Crystal & System & Theory & Remark & Closest-neighbor bond length of the C atom, to Mo [angstrom] & Carbon Bader charge [e] \\
\hline
C on O's site in a stack of amorphous Al2O3 between Mo(110) electrodes & in the electrode's outer plane at interface 1, at a site bonded to 1 Al + 3 Mo, 8.9×10¹³ per cm² & DFT (r2SCAN) & one site in one model; the defect moves or rebonds away from this site & 1.94 & -1.45 \\